{"formula": "ordered Sn0.5Ge0.5O2(0 1 0) slab", "sg": "Cmmm, no. 65", "case": "6.6 Å film", "xc": "PBE+D3(BJ)", "electron affinity (EA) [eV]": 6.41}
{"formula": "beta-Si3N4(0001) slab", "sg": "P6_3/m, no. 176", "case": "7.3 Å film", "xc": "DFT-LDA", "electron affinity (EA) [eV]": 4.19, "experiment": "Si3N4 (amorphous): electron affinity 2.1 eV"}